First-principles data

(010) M'-gadolinium orthotantalate surface, 5.5 Å thick by DFT-PBEsol -> γ_surf 0.67 J m-2
Sr3Hf2O7 (Ccce) by DFT-r2SCAN -> lattice parameter a 5.729 angstrom, lattice constant b 21.29 angstrom, unit cell dimension c 5.728 angstrom
(100) La4CoBi2 surface (No. 139), 9.9 Å thick by HISS -> computed band gap 0.00 eV
NiAu5 (No. 12) by DFT-HSE06 -> computed band gap 0.00 eV
ordered Sn0.0625Si0.9375 (No. 8), neutral tin on the silicon site (site 4 of 15), Sn-rich limit, 48-atom supercell by DFT-PBEsol -> E_f 0.51 eV
La4PdNi (No. 124), neutral interstitial lanthanum, 24-atom supercell, referenced to the pure elements by DFT-HSE06 (remark: doubtful: it includes the strain energy of another functional's geometry) -> E_f 1.93 eV
In3Se (No. 166) by r²SCAN+D3(BJ) (remark: doubtful: it includes the strain energy of another functional's geometry) -> enthalpy of formation -0.27 eV per atom
(110) CsUAgSe3 surface (No. 63), 8.1 Å thick by DFT-PBEsol -> mean NN distance 2.732 angstrom, film thickness (nucleus to nucleus) 6.676 angstrom, closest atom–atom distance 2.486 angstrom